Calculated properties

GGA-PBEsol predicts that the (100) facet of tetragonal Ti$_{2}$Pd$_{2}$Ag (#127) (7.4 Å thick film) has a surface energy per unit area of 2.07 J m-2.
HSE predicts that La8PdSn2 (C2/m) has an average DOS within approximately ±0.4 eV of the Fermi level of 0.804 states/eV per atom.
HSE predicts that $\mathrm{Cl_{i}}$ (q = 0) in rhombohedral Na$_{3}$LuCl$_{6}$ (#148) (30-atom supercell) has a net magnetic moment of the simulation cell (spin only) of 1 Bohr magnetons and a highest spin moment of any atom of 0.387 Bohr magnetons.
r²SCAN predicts that tetragonal SrRuAgP (#129) has a ΔE$_{f}$ of -0.71 eV/atom.